DFT results

α-cristobalite SiO2(101) with 4.9 single silanols per nm², band of the umbrella of CH3 bonded to O (mixed with the antisymmetric deformation of CH3 bonded to O; 3 modes per cell) at the reacting site after the step O-H* + Si(nPr)(OMe)3 → O-Si(nPr)(OMe)2* + MeOH, 1.6 nm² cell by rev-vdW-DF2 (remark: not checked against measurements; the product may have lower forms) → out-of-plane IR intensity per cell 3.3 km/mol